First-principles data

BaTlPb2 in P4/mmm
functional: r²SCAN, with independent particles
thin-film extinction coefficient (k) at λ = 365 nm: 2.52
optical constant n of the film at a wavelength of 365 nm: 0.76

ilmenite NaSbO3
functional: DD-r²SCANH with spin-orbit coupling
calculated E_gap: 6.5 eV
experimental value: band gap = 3.6 eV (ilmenite)

Lu2SeS2 in Immm, orthorhombic
functional: strained cells' levels (r²SCAN, without spin-orbit coupling)
hole deformation potential Ξ_h: 1.9 eV

RuCu2Ga7(102) surface in P4/mnc, tetragonal
functional: r2SCAN
surface energy per unit area: 1.1 J m-2

Ba2FeO4(001) surface in P2_1/c, monoclinic
functional: r2SCAN
valence band maximum below the vacuum level: 3.1 eV

HoGa in Cmcm, orthorhombic
functional: optB86b-vdW
ΔE_f: -0.7 eV/atom

AcGe2 in I4_1/amd, tetragonal
functional: r2SCAN
V/N: 26 A^3/atom

TiV2O4 in Fd-3m, cubic, temperature: 300
functional: Boltzmann equation in the hybrid HSE06
remark: without scattering by spins
average κ_L at 300 K (HSE06, BTE): 29.17 W/(m K)
lowest directional lattice thermal conductivity at 300 K from the Boltzmann transport equation with HSE06: 29.17 W/(m K)
lattice thermal conductivity anisotropy ratio κ_max/κ_min at 300 K (BTE, HSE06): 1.00